DFT results

Calculations on Ca2RhPt3 in R-3m ([1-100]–[0001] shear strain: +4.5%) with DFT (PBEsol) yield a lowest zone-center optical phonon frequency (negative if imaginary) of 77.73 cm-1.